Calculated properties

| compound | space group | case | method | remark | result |
|---|---|---|---|---|---|
| a single Ru adatom on Cu(111) with Sb in a quarter of its top layer | - | - | transition-state theory on RPBE with r2SCAN+rVV10's prefactor | not checked against measurements; the adatom is metastable, as it's lower once it enters or rearranges the surface; the added element's arrangement is assumed; the prefactor is assumed, and may be tenfold off | rate per path of exchange with a surface atom (25 °C) 70 s⁻¹; rate per path of exchange with a surface atom (100 °C) 9200 s⁻¹; rate per path of exchange with a surface atom (250 °C) 2.4e+06 s⁻¹; rate per path of exchange with a surface atom (400 °C) 5.2e+07 s⁻¹ |
| ordered Hf0.5Zr0.5O2 | Pc | La_{Zr}–H_{i} pair, polar orthorhombic phase, Hf and Zr in alternate (001) planes, charge -2, atom: Hf with 7 O at 2.01 to 2.26 Å and 1 H at 2.04 Å, 2.0 Å from the defect | r²SCAN | - | Bader charge of Hf (ground state) 2.59 e; change in the Bader charge of Hf (from the perfect crystal) -0.07 e |
| the reaction SiH3CH3* → CH3* + SiH3* on Co/Si-terminated CoSi2(110) | - | - | harmonic transition-state theory on RPBE//rev-vdW-DF2 | it probably has a faster way to split; only an estimate, as no saddle converged; the reactant is unbound in this method, so this means little | log10 of the forward rate constant in s⁻¹ (200 °C) 1.4; log10 of the forward rate constant in s⁻¹ (300 °C) 3.0; log10 of the forward rate constant in s⁻¹ (400 °C) 4.1 |
| amorphous mixed oxide of indium, gallium and zinc in the atomic proportions 2:1:2 | - | O atom (neighbours Zn at 1.95 Å (which has 4 O), Zn at 2.00 Å (4 O), Zn at 2.03 Å (5 O), In at 2.10 Å (5 O)), melt-quench model no. 5, without defects, 1 eV smearing, energy calibration from the experimental ZnO peak position | r2SCAN with half a core hole | such values missed their lab check; a learned potential made the glass | onset of the O K-edge absorption (where the cross-section reaches 0.25 Mb) 531.91 eV; centroid of the O K-edge absorption (over 528 to 548 eV) 538.93 eV; peak energy of the O K-edge absorption (1st of 2 peaks) 536.1 eV; peak energy of the O K-edge absorption (2nd of 2 peaks) 541.5 eV |
| (101)-oriented alpha-cristobalite SiO2 with 4.9 Q3 Si-OH surface sites per nm² | - | band of the O-H stretch of weakly hydrogen-bonded OH bonded to Si (the lower in wavenumber of 2 such; one mode per cell) at the reacting site after the step O-SiMe3* + MoO2Cl2 → O-MoO2Cl* + SiMe3Cl (earlier: SiMe3(NMe2) binds at O-H and loses NMe2 as HNMe2), supercell cross-section 1.6 nm² | GGA-PBEsol | not checked against measurements; the product may have lower forms; rough, from few k-points | infrared intensity (per cell, summed over both in-plane directions) 210 km/mol |
| W_Mo in Mo(110)/a-Al2O3/Mo(110) (O excess of 6.2 nm⁻²) | - | outermost electrode layer at interface 1, site coordinated by 6 Mo + 3 O, 8.9×10¹³ cm⁻² | HSE | one site in one model | Bader charge of the W atom 0.68 e |
| Ru deposition on an Ru(0001) substrate by thermal ALD with sequential exposures to Ru(CO)5 and then (CH3)2NNH2 | - | doses: 10 Pa for 2 s then 100 Pa for 10 s, with 5 s purges | a mean-field microkinetic model on r2SCAN+rVV10//rev-vdW-DF2 (worse than guessing on published processes) | this model missed its lab check; the model has no sink for the precursor's carbon, so any that stays limits growth; unlimited, CVD-like growth from an endless supply of gas, with solid C favoured | net Ru growth per cycle (200 °C) 90 atoms/nm²; net Ru growth per cycle (300 °C) 18000 atoms/nm² |
| gas-phase formation of Ta(CH3)Cl2I2 and CH4 from Ta(CH3)2Cl2I and HI by protonolysis | - | - | transition-state theory with Eckart tunneling on PBE0-D3(BJ)//ωB97X-D3(BJ) | the same calculation in ωB97M-V missed its lab check on rates | log10 of the rate constant in cm³ molecule⁻¹ s⁻¹ (100 °C, high-pressure limit) -18.3; log10 of the rate constant in cm³ molecule⁻¹ s⁻¹ (200 °C, high-pressure limit) -17.4; log10 of the rate constant in cm³ molecule⁻¹ s⁻¹ (300 °C, high-pressure limit) -16.8; log10 of the rate constant in cm³ molecule⁻¹ s⁻¹ (400 °C, high-pressure limit) -16.4 |